According to HSE06+D3, AgAuCl<sub>4</sub> (space group C2/c, no. 15) has a calculated E<sub>g</sub> (direct) of 1.95 eV, a D<sub>calc</sub> of 5.14 g/cc and a ΔE vs. competing phases of -45 meV per atom.
At the r2SCAN+rVV10 level, ZrBr<sub>4</sub> (space group I4/mmm, no. 139) shows an average volume per atom of 31 Å3/atom.
According to DFT (r2SCAN), BaBC<sub>3</sub>N<sub>3</sub>(CN) (space group C2/m, no. 12) (remark: without LO-TO splitting) has a maximum zone-center phonon frequency (no LO-TO splitting) of 2272 cm⁻¹.
At the PET-MAD, harmonic (on a structure that the potential relaxed and DFT didn't) level, KBa<sub>2</sub>PbH (space group P4/mmm, no. 123) (element: Ba) shows a lowest Γ-point optical phonon frequency from a machine-learned potential (negative if imaginary) of 34 cm⁻¹, a maximum phonon frequency at Γ from a machine-learned interatomic potential (no NAC) of 844 cm⁻¹, a lowest vibrational wavenumber among modes that double the unit cell (machine-learned force field, negative when imaginary) of -56 cm⁻¹, an imaginary soft-mode frequency from an ML potential (most negative value, 0 if none) of -56 cm⁻¹ and a phonon ω<sub>max</sub> (MLIP) of 891 cm⁻¹.
According to r2SCAN+rVV10, ReAlSi (space group Cm) has a D<sub>calc</sub> of 9.98 g/cc and a cohesion energy of 5.95 eV atom⁻¹.
At the DFT (r2SCAN) level, LaCoSi<sub>3</sub> (space group I4mm, no. 107) shows a formation enthalpy of -0.6 eV atom⁻¹.
According to r2SCAN+rVV10, AgAsS<sub>2</sub> (space group Cmc2<sub>1</sub>, no. 36) has a frequency of the lowest Γ-point optical mode of 31 cm⁻¹ and a max. Gamma-point phonon frequency (incl. LO/TO splitting) of 372 cm⁻¹.
According to DFT (PBEsol), NaSn<sub>2</sub>As<sub>2</sub> (space group R-3m, no. 166) has a resistivity of a square wire of width 8 nm at 300 K of 104.9 μΩ-cm.
At the DFT (r2SCAN) level, LaPt5 (space group P6/mmm) shows a magnetic moment per atom of 0.0 μB/atom.
According to DFT (r2SCAN), CaAg<sub>3</sub>(CN)<sub>5</sub> (space group Pm, no. 6) has an average volume per atom of 21 Å3/atom.
According to r2SCAN+rVV10, Cs<sub>2</sub>MnTe<sub>2</sub> (space group Ibam, no. 72) (remark: or more) has a m<sub>h</sub>* along the heaviest direction of 50 mₑ.
At the DFT (r2SCAN) level, BaSrSi<sub>4</sub> (space group P6/mmm, no. 191) shows a D<sub>calc</sub> of 3.92 g/cc, a ΔE vs. competing phases of 63 meV per atom, a cohesion energy of 4.13 eV atom⁻¹ and an electronic DOS g(E<sub>F</sub>) of 0.56 per eV per atom.